First-principles data

crystal & space group & method & result \\
\hline
KV2TeO8 & C2/m & DFT (r2SCAN) & mean Bader basin volume (K) 20.7 Å³; mean Bader basin volume (V) 7.9 Å³; mean Bader basin volume (Te) 9.9 Å³; mean Bader basin volume (O) 17.4 Å³ \\
orthorhombic Ca$_{2}$Ag$_{2}$Sn$_{3}$ & Cmcm & DFT (r2SCAN) & mean Bader basin volume (Ca) 15.6 Å³; mean Bader basin volume (Ag) 23.4 Å³; mean Bader basin volume (Sn) 33.8 Å³ \\
Y3SeO7 & C2221 & DFT (r2SCAN) & mean Bader basin volume (Y) 12.5 Å³; mean Bader basin volume (Se) 8.5 Å³; mean Bader basin volume (O) 13.8 Å³ \\
orthorhombic Ni$_{2}$RhB & Cmcm & DFT (r2SCAN) & mean Bader basin volume (Ni) 9.8 Å³; mean Bader basin volume (Rh) 14.0 Å³; mean Bader basin volume (B) 6.7 Å³ \\
Ca2CuZn5 & Cmcm & DFT (r2SCAN) & mean Bader basin volume (Ca) 14.4 Å³; mean Bader basin volume (Cu) 25.0 Å³; mean Bader basin volume (Zn) 19.8 Å³ \\
In6WO12 & R-3 & DFT (r2SCAN) & mean Bader basin volume (In) 11.8 Å³; mean Bader basin volume (W) 8.7 Å³; mean Bader basin volume (O) 12.9 Å³ \\
monoclinic K$_{2}$AgU$_{3}$Se$_{8}$ & Cm & r2SCAN+rVV10 & mean Bader basin volume (K) 22.3 Å³; mean Bader basin volume (Ag) 21.1 Å³; mean Bader basin volume (U) 20.4 Å³; mean Bader basin volume (Se) 37.4 Å³ \\
Hf6C5O & C2/m & DFT (r2SCAN) & mean Bader basin volume (Hf) 11.2 Å³; mean Bader basin volume (C) 13.9 Å³; mean Bader basin volume (O) 11.7 Å³ \\
trigonal BaGaAs & P3m1 & r2SCAN+rVV10 & mean Bader basin volume (Ba) 28.1 Å³; mean Bader basin volume (Ga) 23.3 Å³; mean Bader basin volume (As) 33.1 Å³ \\
RbAg3GeS4 & P21/m & r2SCAN+rVV10 & mean Bader basin volume (Rb) 30.2 Å³; mean Bader basin volume (Ag) 21.2 Å³; mean Bader basin volume (Ge) 12.5 Å³; mean Bader basin volume (S) 28.6 Å³ \\
rhombohedral Ba$_{2}$Ag$_{15}$Sn$_{2}$ & R-3m & DFT (r2SCAN) & mean Bader basin volume (Ba) 26.3 Å³; mean Bader basin volume (Ag) 20.3 Å³; mean Bader basin volume (Sn) 23.8 Å³ \\
tetragonal Zr$_{2}$FeCo & P4/mmm & DFT (r2SCAN) & mean Bader basin volume (Zr) 14.4 Å³; mean Bader basin volume (Fe) 18.3 Å³; mean Bader basin volume (Co) 18.4 Å³ \\
K2IrOs3O12 & C2 & DFT (r2SCAN) & mean Bader basin volume (K) 23.2 Å³; mean Bader basin volume (Ir) 11.7 Å³; mean Bader basin volume (Os) 10.0 Å³; mean Bader basin volume (O) 13.9 Å³ \\
monoclinic LiSr$_{2}$CeTe$_{4}$ & P2/m & r2SCAN+rVV10 & mean Bader basin volume (Li) 4.7 Å³; mean Bader basin volume (Sr) 20.3 Å³; mean Bader basin volume (Ce) 22.8 Å³; mean Bader basin volume (Te) 51.3 Å³ \\
β-Hg2MoO4 & P21/c & r2SCAN+rVV10 & mean Bader basin volume (Hg) 23.9 Å³; mean Bader basin volume (Mo) 10.9 Å³; mean Bader basin volume (O) 15.7 Å³ \\
rhombohedral YCo$_{3}$ & R-3m & DFT (r2SCAN) & mean Bader basin volume (Y) 14.5 Å³; mean Bader basin volume (Co) 14.7 Å³ \\
Ca4Mg[B4O6(OH)6](CO3)2 & C2/m & r2SCAN+rVV10 & mean Bader basin volume (Ca) 11.9 Å³; mean Bader basin volume (Mg) 4.5 Å³; mean Bader basin volume (H) 2.3 Å³; mean Bader basin volume (B) 1.1 Å³; mean Bader basin volume (C) 2.9 Å³; mean Bader basin volume (O) 13.6 Å³ \\
orthorhombic Ba$_{2}$CmO$_{4}$ & Pbam & DFT (r2SCAN) & mean Bader basin volume (Ba) 24.0 Å³; mean Bader basin volume (Cm) 16.6 Å³; mean Bader basin volume (O) 15.9 Å³ \\
tetragonal Zr$_{2}$MoGa$_{2}$ & P4/mbm & DFT (r2SCAN) & mean Bader basin volume (Zr) 14.8 Å³; mean Bader basin volume (Mo) 22.4 Å³; mean Bader basin volume (Ga) 19.2 Å³ \\
orthorhombic C$_{16}$H$_{8}$S$_{3}$ & Pmn2$_{1}$ & r2SCAN+rVV10 & mean Bader basin volume (C) 10.7 Å³; mean Bader basin volume (H) 6.4 Å³; mean Bader basin volume (S) 24.6 Å³ \\
tetragonal Co$_{4}$Ir & I4/m & DFT (r2SCAN) & mean Bader basin volume (Co) 10.5 Å³; mean Bader basin volume (Ir) 17.0 Å³ \\
tetragonal CaPbSe$_{2}$ & P4/mmm & r2SCAN+rVV10 & mean Bader basin volume (Ca) 14.5 Å³; mean Bader basin volume (Pb) 24.6 Å³; mean Bader basin volume (Se) 35.6 Å³ \\
monoclinic C$_{8}$H$_{16}$HgN$_{6}$S$_{2}$ & C2/c & r2SCAN+rVV10 & mean Bader basin volume (Hg) 23.9 Å³; mean Bader basin volume (C) 9.4 Å³; mean Bader basin volume (N) 17.0 Å³; mean Bader basin volume (H) 5.9 Å³; mean Bader basin volume (S) 29.2 Å³ \\
Na3LiTi2O6 & C2/m & DFT (r2SCAN) & mean Bader basin volume (Na) 7.5 Å³; mean Bader basin volume (Li) 3.0 Å³; mean Bader basin volume (Ti) 6.8 Å³; mean Bader basin volume (O) 14.1 Å³ \\